## HNaSb₂Sr₃ (Immm, No. 71)
SevenNet-0 (machine-learned potential) results
V/N: 29.9 Å³ per atom

## Al2TeSe4 (I4/m)
MS-B86bl results
V/N: 28.6 Å³ per atom

## La2FeAlO6 (I4/m)
DFT-r2SCAN results
remark: not the ground state
V/N: 11.5 Å³ per atom

## AgAlTe₃Zn (P1, No. 1)
DFT-PBEsol results
V/N: 29.3 Å³ per atom

## Ag₄Sc₅Zr (P4/mmm, No. 123)
DFT-r2SCAN results
V/N: 20.7 Å³ per atom

## PdSrZn (Pnma, No. 62)
DFT-r2SCAN results
V/N: 22.2 Å³ per atom

## antifluorite dimagnesium germanide (Fm3̄m, No. 225)
PET-OMat-S (machine-learned potential) results
V/N: 22.0 Å³ per atom

## H₄Li₄OS₃ (Pm, No. 6)
AM05 results
V/N: 13.7 Å³ per atom

## BaLa₃Sr₄Zn₂ (Amm2, No. 38)
SevenNet-l3i5 (machine-learned potential) results
V/N: 41.2 Å³ per atom

## Zr6MnCu (Cmmm)
vdW-DF3-opt2 results
V/N: 19.4 Å³ per atom

## Co₆CuNi₃ (Amm2, No. 38)
EAM (force field) results
V/N: 11.1 Å³ per atom

## Sb4O7 (P-1)
MACE-MPA-0+D3(BJ) (machine-learned potential) results
V/N: 14.8 Å³ per atom